DFT results

The reaction O-H* + HfCp(NMe2)3 → O-Hf(C5H5)(NMe2)2* + HNMe2 (HfCp(NMe2)3 = (cyclopentadienyl)tris(dimethylamido)hafnium) at a full inhibitor layer of ethanol (bound by EtOH + OH* → C2H5O* + H2O; 5.9 per nm²) on amorphous HfO2 with 6.7 OH per nm² (1.19 nm² cell, gas at 10 Pa) was studied in transition-state theory on rev-vdW-DF2//r2SCAN+rVV10 (remark: not checked against measurements; a surface atom is drawn up, over an unknown barrier; an unconfirmed saddle; one patch of a glass that a learned potential made; with estimated vibrations), where its Arrhenius activation energy for reaction from the adsorbed state (250 °C) equals 2.41 eV, its log k (base 10, k in s⁻¹) for the surface reaction from the adsorbed state at 250 °C equals -15.2, its log10 of the backward rate constant (s⁻¹) at 250 °C equals 10.5 and its log10 of the reaction probability per impingement at T = 250 °C equals -28.6.
The reaction [C3H4F3S]* + MoCl5 → Cl* + [C3H4F3S]MoCl4 at a full inhibitor layer of CF3C2H4SH (bound by CF3C2H4SH + OH* → C3H4SF3* + H2O; 2.7 per nm²), less one molecule per cell, on amorphous Al$_2$O$_3$ with 7.2×10¹⁴ OH/cm² (cell footprint 1.11 nm², gas pressure set to 10 Pa) was studied in transition-state theory on optB88-vdW//r2SCAN+rVV10 (remark: not checked against measurements; from a constrained structure, not a true saddle; one patch of a glass that a learned potential made; the products lie above the transition state; the slab has a lower form; with estimated vibrations), where its Arrhenius activation energy for reaction from the adsorbed state (400 °C) equals 0.58 eV, its log k (base 10, k in s⁻¹) for the surface reaction from the adsorbed state at 400 °C equals 8.8 and its log10 of the reaction probability per impingement at T = 400 °C equals 0.0.
Within transition-state theory on optB88-vdW//r2SCAN+rVV10, the reaction Ru(PhEt)(Et-chd) → Ru(PhEt)* + Et-chd* (Ru(PhEt)(Et-chd) = (1-ethyl-1,4-cyclohexadiene)(ethylbenzene)ruthenium) at a full inhibitor layer of bis(dimethylamino)dimethylsilane (bound by SiMe2(NMe2)2 → SiC4H12N* + C2H6N*; 1.1 per nm²) on bare TiN(100) (1.78 nm² cell, gas at 10 Pa) (remark: not checked against measurements; a spectator ligand has slipped on or left its metal; a structure isn't fully relaxed; from a constrained structure, not a true saddle; its electronic state is in doubt; with estimated vibrations) is found to have an Arrhenius activation energy for reaction from the adsorbed state (250 °C) of 2.59 eV and a log k (base 10, k in s⁻¹) for the surface reaction from the adsorbed state at 250 °C of -11.0.
The reaction O-H* + MoOCl4 → O-MoOCl3* + HCl on non-crystalline RuO$_2$ skin on Ru(0001) carrying 3.8 OH groups per nm² (native oxide of ruthenium, modelled) (cell footprint 1.57 nm², gas pressure set to 10 Pa) was studied in transition-state theory on rev-vdW-DF2//r2SCAN+rVV10 (remark: this method missed its lab check on sticking probabilities; includes a rearrangement of the surface; its electronic state is in doubt; one patch of a glass that a learned potential made; other bonds change too; with estimated vibrations), where its Arrhenius activation energy for reaction from the adsorbed state (250 °C) equals 0.74 eV and its log k (base 10, k in s⁻¹) for the surface reaction from the adsorbed state at 250 °C equals 5.9.
The reaction [C4H9S]* + MoO2Cl2 → Cl* + [C4H9S]MoO2Cl at a full inhibitor layer of butanethiol (bound by BuSH → C4H9S* + H*; 0.7 per nm²) on dried a-SiO$_2$ with strained, exposed Si sites and 1.4 free OH/nm² (cell footprint 1.45 nm², gas pressure set to 10 Pa) was studied in transition-state theory on ωB97M-V//r2SCAN+rVV10 (remark: not checked against measurements; one patch of a glass that a learned potential made; the slab has a lower form; with estimated vibrations), where its Arrhenius activation energy for reaction from the adsorbed state (400 °C) equals 1.10 eV, its log k (base 10, k in s⁻¹) for the surface reaction from the adsorbed state at 400 °C equals 3.6, its log10 of the backward rate constant (s⁻¹) at 400 °C equals 5.5 and its log10 of the reaction probability per impingement at T = 400 °C equals -8.4.
The reaction Ru(EtCp)2 → C14H17Ru* + H* (by C-H scission; Ru(EtCp)2 = bis(ethylcyclopentadienyl)ruthenium) at a full inhibitor layer of 3-hexyne (bound by hexyne → C6H9* + ½ H2; 3.2 per nm²), less one molecule per cell, on clean Ru(0001) (cell footprint 1.57 nm², gas pressure set to 10 Pa) was studied in transition-state theory on rev-vdW-DF2//r2SCAN+rVV10 (remark: not checked against measurements; with estimated vibrations), where its Arrhenius activation energy for reaction from the adsorbed state (250 °C) equals 0.70 eV, its log k (base 10, k in s⁻¹) for the surface reaction from the adsorbed state at 250 °C equals 6.1, its log10 of the backward rate constant (s⁻¹) at 250 °C equals 8.0 and its log10 of the reaction probability per impingement at T = 250 °C equals -6.9.
Within transition-state theory on r2SCAN+rVV10, the reaction [C2HN3]H* + RuO4 → [C2HN3]ORuO2(OH)* at a full inhibitor layer of 1,2,4-triazole (bound by triazole + NH2* → C2H2N3* + NH3; 3.4 per nm²), less one molecule per cell, on a-Si$_3$N$_4$ with 4.3 NH$_2$/nm² and 4.3 NH/nm² (cell footprint 1.16 nm², gas pressure set to 10 Pa) (remark: not checked against measurements; its edge-sharing tetrahedra may be unusually reactive; one patch of a glass that a learned potential made; the slab has a lower form; with estimated vibrations) is found to have an Arrhenius activation energy for reaction from the adsorbed state (250 °C) of 1.06 eV, a log10 of the prefactor of the reaction from the adsorbed state in s⁻¹ at 250 °C of 11.9, a log k (base 10, k in s⁻¹) for the surface reaction from the adsorbed state at 250 °C of 1.7, a log10 of the backward rate constant (s⁻¹) at 250 °C of -7.1 and a log10 of the reaction probability per impingement at T = 250 °C of -8.7.
The reaction Mo(CO)6 → Mo(CO)5* + CO on Si(100)-(2×1):H with one H per dimer atom (cell footprint 1.18 nm², gas pressure set to 10 Pa) was studied in transition-state theory on r2SCAN+rVV10 (remark: this method missed its lab check on sticking probabilities), where its Arrhenius activation energy for reaction from the adsorbed state (250 °C) equals 1.42 eV, its log10 of the prefactor of the reaction from the adsorbed state in s⁻¹ at 250 °C equals 13.6, its log k (base 10, k in s⁻¹) for the surface reaction from the adsorbed state at 250 °C equals -0.1, its log10 of the backward rate constant (s⁻¹) at 250 °C equals 5.1 and its log10 of the reaction probability per impingement at T = 250 °C equals -13.9.
The reaction Hf(NMe2)4 → C8H23HfN4* + H* (by C-H scission; Hf(NMe2)4 = tetrakis(dimethylamido)hafnium) at a full inhibitor layer of hexafluoroacetylacetone (enol) (bound by Hhfac → C5HO2F6* + ½ H2; 2.0 per nm²) on bare W(110) (1.48 nm² cell, gas at 10 Pa) was studied in transition-state theory on rev-vdW-DF2//r2SCAN+rVV10 (remark: not checked against measurements; the inhibitors move aside, over an unknown barrier; with estimated vibrations), where its Arrhenius activation energy for reaction from the adsorbed state (250 °C) equals 0.33 eV, its log k (base 10, k in s⁻¹) for the surface reaction from the adsorbed state at 250 °C equals 5.3 and its log10 of the reaction probability per impingement at T = 250 °C equals -6.8.
The reaction Hf(NEtMe)4 → Hf(NEtMe)3* + NEtMe* (Hf(NEtMe)4 = tetrakis(ethylmethylamido)hafnium) at a full inhibitor layer of ethanol (bound by EtOH → C2H5O* + ½ H2; 4.7 per nm²), less one molecule per cell, on clean Cu(111) (cell footprint 1.48 nm², gas pressure set to 10 Pa) was studied in transition-state theory on rev-vdW-DF2//r2SCAN+rVV10 (remark: not checked against measurements; from a constrained structure, not a true saddle; the inhibitors move aside, over an unknown barrier; with estimated vibrations), where its Arrhenius activation energy for reaction from the adsorbed state (250 °C) equals 0.61 eV, its log k (base 10, k in s⁻¹) for the surface reaction from the adsorbed state at 250 °C equals 5.1 and its log10(r$_{fwd}$ / s⁻¹) per site at 250 °C, reverse reaction neglected equals -4.6.
Within transition-state theory on r2SCAN+rVV10, the reaction N-H* + BCl3 → N-BCl2* + HCl on amorphous Si$_2$N$_2$O functionalized with NH$_2$ at 1.7/nm², OH at 3.4/nm² and NH at 3.4/nm² (cell footprint 1.18 nm², gas pressure set to 10 Pa) (remark: this method missed its lab check on sticking probabilities; includes a surface proton's move; its edge-sharing tetrahedra may be unusually reactive; one patch of a glass that a learned potential made; the slab has a lower form; with estimated vibrations) is found to have an Arrhenius activation energy for reaction from the adsorbed state (250 °C) of 0.66 eV, a log10 of the prefactor of the reaction from the adsorbed state in s⁻¹ at 250 °C of 13.3 and a log k (base 10, k in s⁻¹) for the surface reaction from the adsorbed state at 250 °C of 6.9.
Within transition-state theory on optB88-vdW//r2SCAN+rVV10, the reaction Mo(C6H6)2 → C12H11Mo* + H* (by C-H scission) at a full inhibitor layer of (dimethylamino)trimethylsilane (bound by SiMe3(NMe2) → SiC5H14N* + ½ H2; 2.0 per nm²) on clean Mo(110) (cell footprint 1.54 nm², gas pressure set to 10 Pa) (remark: not checked against measurements; an unconfirmed saddle; the inhibitors move aside, over an unknown barrier; with estimated vibrations) is found to have an Arrhenius activation energy for reaction from the adsorbed state (250 °C) of 0.98 eV, a log k (base 10, k in s⁻¹) for the surface reaction from the adsorbed state at 250 °C of 2.3 and a log10 of the backward rate constant (s⁻¹) at 250 °C of 1.8.
The reaction [C4H9O3P]H* + MoO2Cl2 → [C4H9O3P]MoO2Cl* + HCl at a full inhibitor layer of butylphosphonic acid (bound by BuPO3H2 + OH* → PC4H10O3* + H2O; 3.4 per nm²) on amorphous TiO$_2$ with 4.1×10¹⁴ OH/cm² (cell footprint 1.46 nm², gas pressure set to 10 Pa) was studied in transition-state theory on optB88-vdW//r2SCAN+rVV10 (remark: not checked against measurements; from a constrained structure, not a true saddle; one patch of a glass that a learned potential made; the products lie above the transition state; with estimated vibrations), where its Arrhenius activation energy for reaction from the adsorbed state (400 °C) equals 0.37 eV, its log k (base 10, k in s⁻¹) for the surface reaction from the adsorbed state at 400 °C equals 10.5 and its log10 of the reaction probability per impingement at T = 400 °C equals -4.3.
The reaction HfCl4 → HfCl3* + Cl* on clean TiC(100) (cell footprint 1.21 nm², gas pressure set to 10 Pa) was studied in transition-state theory on r2SCAN+rVV10 (remark: this method missed its lab check on sticking probabilities), where its Arrhenius activation energy for reaction from the adsorbed state (250 °C) equals 1.74 eV, its log10 of the prefactor of the reaction from the adsorbed state in s⁻¹ at 250 °C equals 13.7, its log k (base 10, k in s⁻¹) for the surface reaction from the adsorbed state at 250 °C equals -3.1, its log10 of the backward rate constant (s⁻¹) at 250 °C equals 11.0 and its log10(r$_{fwd}$ / s⁻¹) per site at 250 °C, reverse reaction neglected equals -3.1.
The reaction N-H* + RuCp2 → N-Ru(C5H5)* + CpH (RuCp2 = bis(cyclopentadienyl)ruthenium) on AlN(0001) with 0.75 ML NH$_2$ + 0.25 ML NH$_3$ on the surface Al atoms (cell footprint 1.00 nm², gas pressure set to 10 Pa) was studied in transition-state theory on optB88-vdW//r2SCAN+rVV10 (remark: r2SCAN+rVV10 missed its lab check on sticking probabilities; the polar slab has an unscreened field), where its Arrhenius activation energy for reaction from the adsorbed state (250 °C) equals 3.31 eV, its log k (base 10, k in s⁻¹) for the surface reaction from the adsorbed state at 250 °C equals -19.1, its log10 of the backward rate constant (s⁻¹) at 250 °C equals 12.5 and its log10 of the reaction probability per impingement at T = 250 °C equals -30.1.
The reaction Ru(tmm)(CO)3 → Ru(tmm)(CO)2* + CO* (Ru(tmm)(CO)3 = tricarbonyl(trimethylenemethane)ruthenium) at a full inhibitor layer of aniline (bound by aniline → C6H6N* + H*; 4.5 per nm²), less one molecule per cell, on bare C54 TiSi$_2$(001) surface (cell footprint 1.57 nm², gas pressure set to 10 Pa) was studied in transition-state theory on optB88-vdW//r2SCAN+rVV10 (remark: not checked against measurements; a spectator ligand has slipped on or left its metal; from a constrained structure, not a true saddle; other bonds change too; the inhibitors move aside, over an unknown barrier; the slab has a lower form; the top may be a constrained point on the way into the layer; with estimated vibrations), where its Arrhenius activation energy for reaction from the adsorbed state (250 °C) equals 1.57 eV, its log k (base 10, k in s⁻¹) for the surface reaction from the adsorbed state at 250 °C equals -3.6, its log10 of the backward rate constant (s⁻¹) at 250 °C equals 9.9 and its log10(r$_{fwd}$ / s⁻¹) per site at 250 °C, reverse reaction neglected equals -10.2.